First-principles data

According to vdW-DF-cx, Rh$_{3}$CoMg$_{4}$Si$_{2}$ [Amm2, orthorhombic] has a computed E$_{gap}$ of 0.00 eV.
At the r²SCAN level, B-niobium(V) oxide [C2/c, monoclinic] shows a computed E$_{gap}$ of 3.02 eV. In experiments on Nb2O5 (phase not stated), the band gap is 3.4 eV (n-type).
According to HISS+SOC, the (100) surface of ordered ScSe$_{0.8}$S$_{0.2}$ [I4/m, tetragonal] (8.5 Å film) has a computed E$_{gap}$ of 0.00 eV.
At the optB88-vdW level, the (100) surface of ZnRh$_{2}$Nb [I4/mmm, tetragonal] (4.0 Å film) shows a computed E$_{gap}$ of 0.00 eV.
According to HSE, the (11$\bar{2}$0) surface of hexagonal cesium vanadium trichloride (14.4 Å film) (remark: not the ground state) has a computed E$_{gap}$ of 2.82 eV.
According to GGA-PBEsol, the (001) surface of In$_{2}$PdZr [Cmcm, orthorhombic] (6.9 Å film) has a computed E$_{gap}$ of 0.00 eV.
According to HSE, the (100) surface of BiSrLi [Pnma, orthorhombic] (12.1 Å film) (remark: doubtful: the cells may differ in a second way, such as a distortion that only some of them made, so their differences needn't come from the stated change) has a computed E$_{gap}$ of 0.91 eV.
At the HSE level, the (11$\bar{2}$0) surface of SrSbAsO$_{6}$ [P312, trigonal] (5.1 Å film) shows a computed E$_{gap}$ of 4.56 eV.